First-principles data

According to DFT (r2SCAN), monoclinic Zr2NiSi2 [No. 12] has a unit-cell edge length a of 9.822 Å, a unit-cell edge length b of 3.884 Å and a c lattice constant of 9.499 Å.
At the DFT (r2SCAN) level, cubic MgPdNiIn [No. 216] shows a unit-cell edge length a of 6.292 Å.